Computed values

formula, space group, method, cell volume per atom [A^3/atom]
CGe3Si2, I-4m2, r2SCAN, 18.0